First-principles data

crystal & case & method & remark & result \\
\hline
unsupported (001) nanosheet comprising 6 cationic layers of m-ZrO$_{2}$ (P21/c) & in-plane lattice relaxed, with areas as cut, bare & r2SCAN+rVV10 & this method missed its lab check; the film left that phase as it relaxed, and what it became depends on the search & interlayer relaxation between cation layers 1 and 2 relative to the bulk (numbered from the surface, averaged over both faces) -6.3 %; interlayer relaxation between cation layers 2 and 3 relative to the bulk (numbered from the surface, averaged over both faces) 9.8 %; interlayer relaxation between cation layers 3 and 4 relative to the bulk (numbered from the surface, averaged over both faces) -6.9 % \\
substrate-free Hf$_{0.5}$Zr$_{0.5}$O$_{2}$ film with a thickness of 6 cation layers, cut parallel to the (010) plane of the polar Pca21 crystal & polar axis c, Hf and Zr in alternate planes, with 2 × (O replaced by 2 F) on each face per 27 Å² cell & r2SCAN+rVV10 & not checked against measurements; it may have no barrier to the lower form; only metastable & interlayer relaxation between cation layers 1 and 2 relative to the bulk (numbered from the surface, averaged over both faces) 9.1 %; interlayer relaxation between cation layers 2 and 3 relative to the bulk (numbered from the surface, averaged over both faces) -1.7 %; interlayer relaxation between cation layers 3 and 4 relative to the bulk (numbered from the surface, averaged over both faces) 2.4 % \\
unsupported (001) nanosheet comprising 2 cationic layers of orthorhombic Pbcn-HfO$_{2}$ & indexed on a 4.9 × 5.7 × 5.2 Å cell, bare & r2SCAN+rVV10 & this method missed its lab check; the film left that phase as it relaxed, and what it became depends on the search & interlayer relaxation between cation layers 1 and 2 relative to the bulk (numbered from the surface, averaged over both faces) 4.9 % \\
I41/amd TiO$_{2}$ (anatase) as a freestanding (001) slab 6 cation layers thick & 2×2 cell, with 3 × (O replaced by 2 F) on each face per 57 Å² cell & r2SCAN+rVV10 & not checked against measurements & interlayer relaxation between cation layers 1 and 2 relative to the bulk (numbered from the surface, averaged over both faces) 0.5 %; interlayer relaxation between cation layers 2 and 3 relative to the bulk (numbered from the surface, averaged over both faces) -0.3 %; interlayer relaxation between cation layers 3 and 4 relative to the bulk (numbered from the surface, averaged over both faces) 0.0 % \\
isolated Al$_{2}$O$_{3}$(010) slab of 3 cation layers built from the θ phase (C2/m) & indexed on a 11.8 × 2.9 × 5.6 Å cell, bare & r2SCAN+rVV10 & this method missed its lab check; the film left that phase as it relaxed, and what it became depends on the search & interlayer relaxation between cation layers 1 and 2 relative to the bulk (numbered from the surface, averaged over both faces) 2.2 % \\
free-standing wurtzite (P6_3mc) ZnO(11$\bar{2}$0) slab with 10 cation layers & with 1 NH3 taken up on each face per 29 Å² cell & r2SCAN+rVV10 & not checked against measurements & interlayer relaxation between cation layers 1 and 2 relative to the bulk (numbered from the surface, averaged over both faces) -10.9 %; interlayer relaxation between cation layers 2 and 3 relative to the bulk (numbered from the surface, averaged over both faces) 3.1 %; interlayer relaxation between cation layers 3 and 4 relative to the bulk (numbered from the surface, averaged over both faces) -1.4 %; interlayer relaxation between cation layers 4 and 5 relative to the bulk (numbered from the surface, averaged over both faces) 0.8 %; interlayer relaxation between cation layers 5 and 6 relative to the bulk (numbered from the surface, averaged over both faces) -0.7 % \\